Computed values

Within ωB97M-V//ωB97X-D3(BJ), the protolytic elimination of C2H6 from Al(C2H5)3 + N2H4 to form Al(NH2NH)(C2H5)2 in the gas phase (remark: this method missed its lab check on activation energies) is found to have an enthalpy of activation at 298 K (singlet pathway, from separated reactants) of 11.0 kJ mol⁻¹.

Within ωB97M-V//PBE0-D3(BJ), the gas-phase reaction Si(NEtMe)4 + H2O → Si(NEtMe)3(OH) + HNEtMe (remark: not checked against measurements; the barrier from the reactants' complex may be much higher) is found to have a one-step enthalpic barrier at 298 K, measured from the isolated reactants of 105.7 kJ mol⁻¹, a single-step activation free energy from separated reactants at 298 K and 1 bar of 157 kJ mol⁻¹, a single-step activation free energy from separated reactants at 500 K and 1 bar of 191 kJ mol⁻¹ and a single-step activation free energy from separated reactants at 700 K and 1 bar of 225 kJ mol⁻¹.

Within ωB97M(2)//PBE0-D3(BJ), the gas-phase reaction PH2(iBu) → PH + isobutane (remark: not checked against measurements; the program warned about an electronic state; the products need a change of spin) is found to have a HTS − H_reactants at 298 K, single step of 257.1 kJ mol⁻¹.

Within r²SCAN-D4//ωB97X-D3(BJ), the gas-phase reaction SiCl3(CH2CH2CH3) + Si(OCH3)(OSiH3)3 → SiCl2(OCH3)(CH2CH2CH3) + SiCl(OSiH3)3 (second reactant: a molecular model of a methoxy group; surface modeled: silica) (remark: not checked against measurements; part of the path wasn't followed, so the barrier may be higher) is found to have an enthalpy of activation at 298 K (singlet pathway, from separated reactants) of 97.2 kJ mol⁻¹.

the gas-phase reaction Bi(OMe)3 + H2O → Bi(OH)(OMe)2 + MeOH was studied in ωB97M(2)//PBE0-D3(BJ) (remark: not checked against measurements; the barrier from the reactants' complex may be much higher), where its one-step enthalpic barrier at 298 K, measured from the isolated reactants equals 19.1 kJ mol⁻¹.

Within ωB97M-V//PBE0-D3(BJ), the gas-phase reaction AlMe2(NEt2) → AlHMe2 + EtN=CHMe (remark: not checked against measurements; the saddle lies below the separated products) is found to have a HTS − H_reactants at 298 K, single step of 141.0 kJ mol⁻¹, a single-step Gibbs free energy barrier at 298 K and 1 bar of 145 kJ mol⁻¹, a single-step Gibbs free energy barrier at 500 K and 1 bar of 145 kJ mol⁻¹ and a single-step Gibbs free energy barrier at 700 K and 1 bar of 145 kJ mol⁻¹.

Within PBE0-D3(BJ)//ωB97X-D3(BJ), the gas-phase protolysis Rh(C2H4)2(acac) + HCOOH → Rh(C2H4)2(HCOO) + Hacac (Hacac: acetylacetone (enol), acac: acetylacetonate) (remark: the same calculation in ωB97M-V missed its lab check on activation energies; the saddle lies below the separated products) is found to have an enthalpy of activation at 298 K (singlet pathway, from separated reactants) of -9.5 kJ mol⁻¹.

Within ωB97M(2)//PBE0-D3(BJ), the gas-phase reaction ZnMe(OiPr) → ZnMe(OH) + propene (remark: not checked against measurements) is found to have a HTS − H_reactants at 298 K, single step of 255.3 kJ mol⁻¹.

the gas-phase reaction PEt3 + NH3 → PEt2(NH2) + C2H6 was studied in ωB97M(2)//PBE0-D3(BJ) (remark: not checked against measurements; the barrier from the reactants' complex may be much higher), where its one-step enthalpic barrier at 298 K, measured from the isolated reactants equals 291.6 kJ mol⁻¹.

Within PBE0-D3(BJ), the gas-phase reaction WO2HBr → WO2 + HBr (remark: not checked against measurements; the saddle lies below the separated products) is found to have a HTS − H_reactants at 298 K, single step of 318.6 kJ mol⁻¹ and a single-step entropy of activation, ΔS‡, at 298 K and 1 bar of 19 J/(mol K).

Within r²SCAN-D4//PBE0-D3(BJ), the gas-phase reaction Ga(OtBu)3 + H2O → Ga(OH)(OtBu)2 + tBuOH (remark: not checked against measurements; the saddle lies below the separated products; the reactants first form a complex; the barrier from the reactants' complex may be much higher) is found to have a one-step enthalpic barrier at 298 K, measured from the isolated reactants of -45.4 kJ mol⁻¹.

Within ωB97M(2)//PBE0-D3(BJ), the gas-phase reaction Al(dmap)(CH3)2 → Al(CH3N(CH3)CHCH(CH3)O)(CH3) + CH4 (dmap: 1-dimethylamino-2-propoxide) (remark: the same calculation in ωB97M-V missed its lab check on main-group barriers) is found to have a transition-state enthalpy relative to reactants at 298 K, one step of 265.7 kJ mol⁻¹.

the protolytic elimination of H2 from AlH(CH3)2 + H2O2 to form Al(CH3)2(OOH) in the gas phase was studied in r²SCAN-D4//ωB97X-D3(BJ) (remark: the same calculation in ωB97M-V missed its lab check on activation energies), where its enthalpy of activation at 298 K (singlet pathway, from separated reactants) equals -45.4 kJ mol⁻¹.

the gas-phase reaction Al(CH3CH(CH2)CH3)2Br → AlH(CH3CH(CH2)CH3)Br + CH3C(CH2)CH3 was studied in RPBE//PBE0-D3(BJ) (remark: the same calculation in ωB97M-V missed its lab check on main-group barriers), where its transition-state enthalpy relative to reactants at 298 K, one step equals 99.0 kJ mol⁻¹.

the gas-phase reaction ZnH(OiPr) → ZnH2 + Me2CO was studied in CCSD(T)//PBE0-D3(BJ) (remark: not checked against measurements), where its HTS − H_reactants at 298 K, single step equals 131.0 kJ mol⁻¹.

Within PBE0-D3(BJ), the gas-phase reaction TaCl5 + H2S → TaCl4(SH) + HCl (remark: not checked against measurements; the saddle lies below the separated products; the barrier from the reactants' complex may be much higher) is found to have a one-step enthalpic barrier at 298 K, measured from the isolated reactants of 13.3 kJ mol⁻¹ and a S(TS) − ΣS(separated reactants) at 298 K and 1 bar, one step of -148 J/(mol K).